Computed values

O<sub>6</sub>ReSr<sub>2</sub>Zn (space group P2<sub>1</sub>/c, monoclinic) by r2SCAN meta-GGA -> quadrupole coupling size (Zn) 6.90 MHz, highest NQR line (Zn) 1.98 MHz, field gradient Vzz (Re) 13.7 ×10²¹ V/m², field gradient's asymmetry (Re) 0.32, quadrupole coupling size (Re) 645 MHz, highest NQR line (Re) 190 MHz
AlICl6 (space group P21, No. 4) by r2SCAN+rVV10 -> quadrupole coupling size (I) 2944 MHz, highest NQR line (I) 881 MHz
LaMo6Te8 (space group R-3) by r2SCAN+rVV10 -> quadrupole coupling size (Mo) 1.95 MHz, highest NQR line (Mo) 0.568 MHz
AuCuGa (space group Ama2, orthorhombic) by r2SCAN meta-GGA -> quadrupole coupling size (Ga) 11.6 MHz, highest NQR line (Ga) 5.85 MHz
Ge<sub>4</sub>LaPd<sub>4</sub>Sr<sub>2</sub> (space group Immm, orthorhombic) by r2SCAN meta-GGA -> quadrupole coupling size (La) 20.9 MHz, highest NQR line (La) 4.19 MHz
CuMoPt<sub>2</sub> (space group P4/mmm, tetragonal) by r2SCAN meta-GGA -> quadrupole coupling size (Cu) 9.10 MHz, highest NQR line (Cu) 4.55 MHz
FePdPtZn (space group I-4m2, tetragonal) by r2SCAN meta-GGA -> quadrupole coupling size (Zn) 3.77 MHz, highest NQR line (Zn) 1.13 MHz
C<sub>6</sub>H<sub>12</sub>MnN<sub>8</sub>O<sub>2</sub> (space group C2/c, monoclinic) by r2SCAN+rVV10 -> quadrupole coupling size (O) 8.16 MHz, highest NQR line (O) 2.26 MHz
NaLiFeI5 (space group C2/c) by r2SCAN+U+rVV10 -> quadrupole coupling size (Li) 0.162 MHz, highest NQR line (Li) 0.082 MHz, field gradient Vzz (Fe) -0.28 ×10²¹ V/m², field gradient's asymmetry (Fe) 0.94
Nb<sub>2</sub>Ta<sub>2</sub>Ti<sub>3</sub> (space group C2/m, monoclinic) by r2SCAN meta-GGA -> quadrupole coupling size (Nb) 24.1 MHz, highest NQR line (Nb) 3.94 MHz
Zr6TiSb2 (space group P-62m) by r2SCAN meta-GGA -> quadrupole coupling size (Sb) 38.4 MHz, highest NQR line (Sb) 11.5 MHz
Gd<sub>2</sub>O<sub>5</sub>Se<sub>2</sub>Zr<sub>2</sub> (space group I4/mmm, tetragonal) by r2SCAN meta-GGA -> quadrupole coupling size (Zr) 21.7 MHz, highest NQR line (Zr) 6.50 MHz, field gradient Vzz (Se) 0.24 ×10²¹ V/m², field gradient's asymmetry (Se) 0.05
KMnNpO<sub>6</sub> (space group P312, trigonal) by r2SCAN+U -> quadrupole coupling size (Mn) 2.53 MHz, highest NQR line (Mn) 0.759 MHz, field gradient Vzz (O) 5.41 ×10²¹ V/m², field gradient's asymmetry (O) 0.86, quadrupole coupling size (O) 3.35 MHz, highest NQR line (O) 0.907 MHz
AuBaCaSi<sub>3</sub> (space group Fmmm, orthorhombic) by r2SCAN meta-GGA -> quadrupole coupling size (Ca) 0.677 MHz, highest NQR line (Ca) 0.143 MHz
InMgRhTi (space group P4mm, tetragonal) by r2SCAN meta-GGA -> quadrupole coupling size (In) 5.97 MHz, highest NQR line (In) 0.996 MHz
Cu<sub>2</sub>NiZn<sub>6</sub> (space group P-3m1, trigonal) by r2SCAN meta-GGA -> quadrupole coupling size (Cu) 0.367 MHz, highest NQR line (Cu) 0.183 MHz